Compound; Case; Functional; Remark; Mean nearest-neighbor distance of Mn [Å]; Shortest nearest-neighbor distance of Mn [Å]; Longest nearest-neighbor distance of Mn [Å]; Displacement of Mn from the lattice site [Å]; Magnetic moment per dopant [μB]; Mean nearest-neighbor distance of the replaced atom in the undoped host [Å]
manganese-doped P6₃mc ZnO with 1.39% substitution on the zinc sublattice (5.9×10²⁰ dopant atoms/cm³); neutral dopants in a periodic supercell, lattice constants fixed at the undoped r2SCAN values, 3m site symmetry; r²SCAN; not checked against measurements; 2.035; 2.033; 2.042; 0.01; 5; 1.973